r2SCAN on r2SCAN+rVV10 geometries predicts that a slab model of the monoclinic ZrO$_2$ (100) surface (P21/c, free-standing, 6 cation layers) (bare slab subjected to a biaxial strain of +1.5%) (remark: not checked against measurements) has a surface formation energy (mean of both faces, relative to the equally strained crystal) of 1.68 J/m2, an energy relative to the unstrained bulk monoclinic (P21/c) phase of 510.4 meV per cation, an E$_{rel}$ of the parent bulk at equal strain (ref. unstrained bulk m-phase, P21/c) of 12.3 meV per cation and a magnitude of the vacuum potential step across the slab of 0.00 eV.

LDA on r2SCAN+rVV10 geometries predicts that a free-standing HfO$_2$ slab (parent phase: polar orthorhombic Pca21, orientation: (101), cation layers: 12) (polar c axis, OH⁻ groups added to the positive face and H⁺ ions to the negative face, 1 of each per 36 Å² surface cell) (remark: not checked against measurements) has a surface formation energy (mean of both faces, relative to the crystal and free H2O at 0 K) of 1.41 J/m2, a relative energy (references: bulk monoclinic P21/c and free H$_2$O, 0 K) of 315.5 meV per cation, an E(parent bulk) − E(monoclinic P21/c bulk) of 48.6 meV per cation and a H$_2$O adsorption energy per pair of charges placed on the faces, relative to the clean slab (negative if exothermic) of -4.325 eV.

LDA on r2SCAN+rVV10 geometries gives a free-standing (-101) film of 8 cation layers cut from monoclinic (P21/c) Hf0.5Zr0.5O2 (Hf and Zr in alternate planes, with 1 × (O replaced by 2 Cl) on each face per 35 Å² cell) (remark: not checked against measurements) a surface formation energy (mean of both faces, relative to the crystal and free HCl and H2O at 0 K) of 0.63 J/m2, an energy with respect to the bulk monoclinic (P21/c) phase and isolated HCl and H$_2$O molecules at 0 K of 171.7 meV per cation, a reaction energy relative to the bare film per O replaced by 2 Cl, consuming HCl and releasing H$_2$O (negative if favorable) of -2.077 eV and a magnitude of the vacuum potential step across the slab of 0.00 eV.